Task: estimate the rev-vdW-DF2 result for cyclo[CH(SiI3)CHCHCHCH] adsorbed on Mo/Si-terminated tetragonal MoSi2(110) (remark: some starts fell apart, so it may be short-lived).
Answer: zero-point energy change on adsorption 0 eV, net Bader charge on the adsorbate -0.58 e, work function change on adsorption (one adsorbate per 1.25 nm²) 0.02 eV and highest harmonic wavenumber of the adsorbate 3143 cm-1